Computed values

When Ga2NP in No. 187 is calculated with HSE06 (remark: doubtful: the step to a band edge, which was taken from another method's bands, may not hold here), the theoretical electronic band gap is 0.0 eV.